Simulation summary

r2SCAN, from the optical spectrum predicts that BiLa₃O₄ [P4/mmm, #123] has a plasma frequency of the Drude term of 2.95 eV.

r2SCAN, from the optical spectrum predicts that CaN₂O₆Y₆ [Fm-3m, #225] has a plasma frequency of the Drude term of 4.34 eV.

r2SCAN, from the optical spectrum predicts that Co₂Ti₁₃ [P-1, #2] has a plasma frequency of the Drude term of 1.63 eV.

r2SCAN, from the optical spectrum gives AlI₃La₂ [P-3m1, #164] a plasma frequency of the Drude term of 1.41 eV.

r2SCAN, from the optical spectrum gives La3Ir [Pnma] a plasma frequency of the Drude term of 2.04 eV.

r2SCAN, from the optical spectrum gives Li2Ca6Sc4O11 [R3m] (wavelength: 555, thickness: 200) a plasma frequency of the Drude term of 1.93 eV.

r2SCAN+rVV10, from the optical spectrum gives Cu₃Rb₂Se₃ [Cmcm, #63] a plasma frequency of the Drude term of 2.61 eV.

r2SCAN, from the optical spectrum predicts that Cd₂SbTi [P4/nmm, #129] has a plasma frequency of the Drude term of 3.80 eV.

r2SCAN, from the optical spectrum predicts that AlN₄Zr₆ [Cmcm, #63] has a plasma frequency of the Drude term of 3.04 eV.

r2SCAN, from the optical spectrum predicts that Ba₄Bi₃O₁₂Si [R-3, #148] (wavelength: 555, thickness: 200) has a plasma frequency of the Drude term of 1.79 eV.

r2SCAN, from the optical spectrum predicts that Rh₂P (dirhodium phosphide) [Fm-3m, #225] (wavelength: 248, thickness: 10) has a plasma frequency of the Drude term of 6.85 eV.

r2SCAN, from the optical spectrum gives Cs₃GeK [I-43m, #217] (wavelength: 555, thickness: 200) a plasma frequency of the Drude term of 1.54 eV.

r2SCAN, from the optical spectrum predicts that Ag₄MgNiSr₆ [Amm2, #38] has a plasma frequency of the Drude term of 3.37 eV.

r2SCAN+rVV10, from the optical spectrum predicts that δ-MoN [P63mc] has a plasma frequency of the Drude term of 3.46 eV.

r2SCAN+rVV10, from the optical spectrum gives K2AgAu [Cmcm] a plasma frequency of the Drude term of 2.80 eV.

r2SCAN, from the optical spectrum predicts that IrOsRe₆ [P-6m2, #187] (wavelength: 633, thickness: 10) has a plasma frequency of the Drude term of 6.19 eV.

r2SCAN, from the optical spectrum gives MgN₃Zr₂ [Pnma, #62] a plasma frequency of the Drude term of 4.72 eV.

r2SCAN, from the optical spectrum gives AlCu₈Ge [P2₁, #4] (wavelength: 633, thickness: 10) a plasma frequency of the Drude term of 3.98 eV.

r2SCAN, from the optical spectrum predicts that InN₂W [P-6m2, #187] has a plasma frequency of the Drude term of 4.67 eV.

r2SCAN, from the optical spectrum predicts that LaN₂Zr [R-3m, #166] has a plasma frequency of the Drude term of 5.41 eV.

r2SCAN+rVV10, from the optical spectrum predicts that NdO₃Sr₂ [Immm, #71] has a plasma frequency of the Drude term of 4.44 eV.

r2SCAN, from the optical spectrum predicts that C10H2F3 [Amm2] has a plasma frequency of the Drude term of 3.37 eV.

PBEsol, from the optical spectrum predicts that N₆Nb₅ [P6₃/mcm, #193] (wavelength: 633, thickness: 10) has a plasma frequency of the Drude term of 2.90 eV.

r2SCAN, from the optical spectrum predicts that Al₂Cu₁₃S₁₆Sn [I-42m, #121] has a plasma frequency of the Drude term of 2.68 eV.

r2SCAN, from the optical spectrum gives LiAuSn [P63/mmc] a plasma frequency of the Drude term of 6.49 eV.

r2SCAN+rVV10, from the optical spectrum predicts that In₃O₄ [Fd-3m, #227] has a plasma frequency of the Drude term of 3.10 eV.

r2SCAN, from the optical spectrum predicts that Ca4Mg13Al12 [I-43m] has a plasma frequency of the Drude term of 3.48 eV.

r2SCAN, from the optical spectrum predicts that SrTe₃Y₂ [Immm, #71] has a plasma frequency of the Drude term of 4.27 eV.

r2SCAN, from the optical spectrum predicts that MgO₃Ti₄ [R-3m, #166] has a plasma frequency of the Drude term of 2.30 eV.

r2SCAN, from the optical spectrum gives Al₁₇N₁₇Sc₃ [P3m1, #156] a plasma frequency of the Drude term of 1.95 eV.

r2SCAN, from the optical spectrum gives CrTc₂Ti [Fm-3m, #225] a plasma frequency of the Drude term of 3.03 eV.

r2SCAN+rVV10, from the optical spectrum gives BiNd₂Te₄ [Imma, #74] a plasma frequency of the Drude term of 4.29 eV.